- Pb2Tl in P6/mmm: GGA-PBE (remark: doubtful) average Fermi velocity 9.525 10⁵ m/s
- Ge2Sc2Te5 in P-3m1, -1.2% uniaxial strain along [11-20]: rev-vdW-DF2 cell volume per atom 28.4 Å^3/atom
- Y3TiN4 in Pm-3m: GGA-PBE cell volume per atom 13.5 Å^3/atom
- rhombohedral BiFeO3 in R3c, at 8 GPa: PBEsol+U largest local magnetic moment (spin contribution) 4.265 μ_B; vs lab value: BiFeO3 (R3c) at ambient pressure: ordered moment 3.8 μB (for Fe, approximate)
- In5Al3P8 in R3m, R3m order with 38% unlike pairs: SevenNet-0 (machine-learned potential) formation energy per atom -0.35 eV atom⁻¹
- B3 MgSe: GGA-PBEsol calculated min. direct gap 2.524 eV; vs lab value: band gap 4.05 eV (zinc blende, 300 K)
- Hf3N2Zr in Imma: GGA-PBE calculated band gap E_g 0.00 eV
- AsGa2N in P3m1, +1% biaxial strain in the (10-10) plane, other dimensions held: GGA-PBE mean distance to the closest neighbouring atom 2.126 Å, shortest Ga nearest-neighbour distance 1.981 Å, distance from Ga to its farthest first-shell neighbor 2.180 Å
- AsBrW, two-dimensional (2D) nanosheet, +1% biaxial strain in its plane: PET-OMAD-S (machine-learned potential) wavenumber of the lowest-lying optical phonon at the Brillouin zone centre (negative if imaginary) 135.7 cm-1
- Ba2O6SnZr in P4/mmm: GGA-PBEsol Hill shear modulus 96.20 GPa, polycrystalline Young's modulus (Hill) 240.1 GPa, elastic stiffness c11 286.9 GPa, elastic stiffness c12 107.4 GPa, elastic stiffness c13 85.21 GPa
- As2Ni in Pa-3, on the lattice of PtAs2: GGA-PBE (remark: without LO-TO splitting) highest phonon wavenumber at q = 0 (without LO–TO splitting) 210 cm-1
- Cr3Se4 in C2/m, spins ferromagnetic: revTPSS cell volume per atom 19.5 Å^3/atom